G0W0@r2SCAN (with r2SCAN's spin-orbit coupling added) run on AsBaCs in P4/nmm finished: calculated lowest direct G₀W₀ quasiparticle gap including SOC = 1.84 eV, calculated direct QP gap minus fundamental QP gap (G_0W_0, SOC included) = 0.00 eV
G0W0@r2SCAN (with r2SCAN's spin-orbit coupling added) run on I4K2OSr2 in Ibam finished: calculated lowest direct G₀W₀ quasiparticle gap including SOC = 4.86 eV, calculated direct QP gap minus fundamental QP gap (G_0W_0, SOC included) = 0.00 eV
G0W0@r2SCAN (with r2SCAN's spin-orbit coupling added) run on AgO2Y in R-3m finished: calculated lowest direct G₀W₀ quasiparticle gap including SOC = 4.60 eV, calculated direct QP gap minus fundamental QP gap (G_0W_0, SOC included) = 0.34 eV
G0W0@r2SCAN (with r2SCAN's spin-orbit coupling added) run on ilmenite O3SnTi finished: calculated lowest direct G₀W₀ quasiparticle gap including SOC = 3.28 eV, calculated direct QP gap minus fundamental QP gap (G_0W_0, SOC included) = 0.43 eV
G0W0@r2SCAN run on CaLi2Na2P2 in R-3m finished: calculated lowest direct G₀W₀ quasiparticle gap including SOC = 2.56 eV, calculated direct QP gap minus fundamental QP gap (G_0W_0, SOC included) = 0.13 eV
G0W0@r2SCAN run on alpha-NaVO3 in C2/c finished: calculated lowest direct G₀W₀ quasiparticle gap including SOC = 5.86 eV, calculated direct QP gap minus fundamental QP gap (G_0W_0, SOC included) = 0.03 eV
G0W0@r2SCAN (with r2SCAN's spin-orbit coupling added) run on AsClSr2 in C2/c finished: calculated lowest direct G₀W₀ quasiparticle gap including SOC = 2.57 eV, calculated direct QP gap minus fundamental QP gap (G_0W_0, SOC included) = 0.00 eV
G0W0@r2SCAN (with r2SCAN's spin-orbit coupling added) run on InMg2O6Sb in R3 finished: calculated lowest direct G₀W₀ quasiparticle gap including SOC = 4.90 eV, calculated direct QP gap minus fundamental QP gap (G_0W_0, SOC included) = 0.11 eV
G0W0@r2SCAN (with r2SCAN's spin-orbit coupling added) run on Au2BaO16S4 in I422 finished: calculated lowest direct G₀W₀ quasiparticle gap including SOC = 4.53 eV, calculated direct QP gap minus fundamental QP gap (G_0W_0, SOC included) = 0.03 eV
G0W0@r2SCAN (with r2SCAN's spin-orbit coupling added) run on CdMoO6Te in P-42_1m finished: calculated lowest direct G₀W₀ quasiparticle gap including SOC = 5.07 eV, calculated direct QP gap minus fundamental QP gap (G_0W_0, SOC included) = 0.06 eV
G0W0@r2SCAN (with r2SCAN's spin-orbit coupling added) run on BrCsF2 in R-3m finished: calculated lowest direct G₀W₀ quasiparticle gap including SOC = 7.01 eV, calculated direct QP gap minus fundamental QP gap (G_0W_0, SOC included) = 0.06 eV
G0W0@r2SCAN (with r2SCAN's spin-orbit coupling added) run on BCdLiS3 in P3_1 finished: calculated lowest direct G₀W₀ quasiparticle gap including SOC = 4.62 eV, calculated direct QP gap minus fundamental QP gap (G_0W_0, SOC included) = 0.16 eV
G0W0@r2SCAN (with r2SCAN's spin-orbit coupling added) run on CdCl5Cs3 in I4/mcm finished: calculated lowest direct G₀W₀ quasiparticle gap including SOC = 6.67 eV, calculated direct QP gap minus fundamental QP gap (G_0W_0, SOC included) = 0.00 eV
G0W0@r2SCAN (with r2SCAN's spin-orbit coupling added) run on tetragonal NbO5P finished: calculated lowest direct G₀W₀ quasiparticle gap including SOC = 5.96 eV, calculated direct QP gap minus fundamental QP gap (G_0W_0, SOC included) = 0.26 eV
G0W0@r2SCAN (with r2SCAN's spin-orbit coupling added) run on BiCa2H2Na in Cmcm finished: calculated lowest direct G₀W₀ quasiparticle gap including SOC = 2.15 eV, calculated direct QP gap minus fundamental QP gap (G_0W_0, SOC included) = 0.08 eV
G0W0@r2SCAN (with r2SCAN's spin-orbit coupling added) run on AuLiNa2Te2 in C2/c finished: calculated lowest direct G₀W₀ quasiparticle gap including SOC = 3.38 eV, calculated direct QP gap minus fundamental QP gap (G_0W_0, SOC included) = 0.23 eV
G0W0@r2SCAN (with r2SCAN's spin-orbit coupling added) run on Bi2Ti3Sb2O12 in R3 finished: calculated lowest direct G₀W₀ quasiparticle gap including SOC = 3.84 eV, calculated direct QP gap minus fundamental QP gap (G_0W_0, SOC included) = 0.08 eV
G0W0@r2SCAN (with r2SCAN's spin-orbit coupling added) run on F6KRb in I422 finished: calculated lowest direct G₀W₀ quasiparticle gap including SOC = 6.86 eV, calculated direct QP gap minus fundamental QP gap (G_0W_0, SOC included) = 0.01 eV
G0W0@r2SCAN (with r2SCAN's spin-orbit coupling added) run on LiAgO in I4/mmm finished: calculated lowest direct G₀W₀ quasiparticle gap including SOC = 3.12 eV, calculated direct QP gap minus fundamental QP gap (G_0W_0, SOC included) = 0.50 eV
G0W0@r2SCAN (with r2SCAN's spin-orbit coupling added) run on O3PbTe in P2_1/m finished: calculated lowest direct G₀W₀ quasiparticle gap including SOC = 3.65 eV, calculated direct QP gap minus fundamental QP gap (G_0W_0, SOC included) = 0.25 eV
G0W0@r2SCAN (with r2SCAN's spin-orbit coupling added) run on BiHRb2 in Pnma finished: calculated lowest direct G₀W₀ quasiparticle gap including SOC = 1.38 eV, calculated direct QP gap minus fundamental QP gap (G_0W_0, SOC included) = 0.00 eV
G0W0@r2SCAN (with r2SCAN's spin-orbit coupling added) run on Na2MgSnS4 in P2/m finished: calculated lowest direct G₀W₀ quasiparticle gap including SOC = 2.42 eV, calculated direct QP gap minus fundamental QP gap (G_0W_0, SOC included) = 0.18 eV
G0W0@r2SCAN run on Be2P2S6 in P-1 finished: calculated lowest direct G₀W₀ quasiparticle gap including SOC = 3.64 eV, calculated direct QP gap minus fundamental QP gap (G_0W_0, SOC included) = 0.24 eV
G0W0@r2SCAN (with r2SCAN's spin-orbit coupling added) run on BaAuSF in Cmme finished: calculated lowest direct G₀W₀ quasiparticle gap including SOC = 2.65 eV, calculated direct QP gap minus fundamental QP gap (G_0W_0, SOC included) = 0.02 eV